We ran r2SCAN on CaPb2TeO6 (P2_1/c, no. 14) and found that its hole mass (at 3° from the normal to the ab plane) is 1.8 m_e, its hole mass (along b) is 2.5 m_e and its hole mass (at 3° from a) is 4.4 m_e.
When KYAs2O7 (C2, no. 5) is calculated with r2SCAN, the hole mass (at 3° from [10−1]) is 7.0 m_e, the hole mass (at 20° from [101]) is 11 m_e and the hole mass (along b) is 12 m_e.
We ran r²SCAN+U+rVV10 on the rubidium indium chromium bromide RbInCrBr6 (P312, no. 149) and found that its hole mass (in the ab plane) is 10 m_e.
We ran r²SCAN+U on MgV2O4 (I41/a) and found that its hole mass (in the ab plane) is 4.0 m_e and its hole mass (along c) is 13 m_e.